DFT results

According to SCAN+rVV10, tetragonal Ba4PbO5 in I4, #79 ((001) plane strained biaxially by +3%, remaining dimensions unchanged) has a calculated band-gap energy of 2.8 eV.

According to rMS-RPBEl, RhAl3 in Cmcm has an atomic volume of 15 Å³ per atom.

According to DFT (r2SCAN), orthorhombic MgCdZnSe3 in Imm2, #44 has a ΔH_f of -1.0 eV per atom.

At the DFT (r2SCAN) level, orthorhombic Mo5Ru3 in Cmmm, #65 (constrained to the Ta5Ru3 lattice) shows an electronic density of states near the Fermi level (within about 0.2 eV) of 0.978 states/eV per atom.

According to MACE-MPA-0 (machine-learned potential), LaTiPt2Al in I-4m2 has an atomic volume of 20 Å³ per atom.

At the MS2 level, tetragonal InAl2PAs2 in I-4m2, #119 (under 3 GPa pressure) shows a calculated band-gap energy of 1.5 eV.

At the LAK level, MnP-type nickel monosilicide in Pnma, #62 ((001) plane strained biaxially by +3%) shows an electronic density of states near the Fermi level (within about 0.2 eV) of 0.270 states/eV per atom, a ΔE vs. the undeformed cell of 17.62 meV/atom and an average in-plane stress (tensile positive) of 7.009 GPa.

At the rVV10 level, trigonal TiPt2Se6 in P-3m1, #164 (under 4 GPa pressure) shows an electronic density of states near the Fermi level (within about 0.2 eV) of 0.303 states/eV per atom.